{"formula": "amorphous HfO2 with 6.7 OH per nm²", "case": "tetrakis(dimethylamido)zirconium adsorbed, 1.19 nm² cell", "xc": "transition-state theory on HSE06-D3(BJ)//r²SCAN+rVV10", "remark": "not checked against measurements; one patch of a glass that a learned potential made", "Arrhenius activation energy E_a,des for desorption of the intact molecule, T = 250 °C [eV]": 1.08, "150 °C rate constant for desorption as the intact molecule, as log10(k/s⁻¹)": 7.0, "250 °C rate constant for desorption as the intact molecule, as log10(k/s⁻¹)": 9.4, "350 °C rate constant for desorption as the intact molecule, as log10(k/s⁻¹)": 11.1, "450 °C rate constant for desorption as the intact molecule, as log10(k/s⁻¹)": 12.3}
{"formula": "methylated amorphous SiO2 as a model for SiOCH, with 2.8 Si–CH3 nm⁻² and 1.4 OH nm⁻²", "case": "bis(ethylcyclopentadienyl)ruthenium adsorbed on a full inhibitor layer of benzoic acid (bound by PhCOOH + OH* → C7H5O2* + H2O; 0.7 per nm²), 1.45 nm² of surface per supercell", "xc": "transition-state theory on rev-vdW-DF2//r²SCAN+rVV10", "remark": "not checked against measurements; one patch of a glass that a learned potential made; the slab may have a lower form; with estimated vibrations", "Arrhenius activation energy E_a,des for desorption of the intact molecule, T = 250 °C [eV]": 0.64, "150 °C rate constant for desorption as the intact molecule, as log10(k/s⁻¹)": 10.6, "250 °C rate constant for desorption as the intact molecule, as log10(k/s⁻¹)": 12.1, "350 °C rate constant for desorption as the intact molecule, as log10(k/s⁻¹)": 13.1}